Simulation summary

## 3C-SiC [F-43m], Si on C's site, 3C polytype, charge +1, spin 1/2, about Cs symmetry, nucleus: C with 4 Si at 1.85 to 1.91 Å, 3.15 Å from the atom with the most spin, mean of 2 alike
DD-PBE0 on HSE06 geometries results
isotropic HFCC for ¹³C: 10.1 MHz
dipolar part of the ¹³C hyperfine interaction, (A∥ − A_iso)/2: 7.46 MHz
Voronoi spin population of the atom: 0.068 electrons

## C [Fd-3m], Mg on C's site next to Si on C's site, charge -1, spin 1/2, about Cs symmetry, nucleus: C with 4 C at 1.52 to 1.55 Å, 4.33 Å from the atom with the most spin
DD-PBE0 on HSE06 geometries results
isotropic HFCC for ¹³C: 18.6 MHz
dipolar part of the ¹³C hyperfine interaction, (A∥ − A_iso)/2: 1.14 MHz
Voronoi spin population of the atom: 0.012 electrons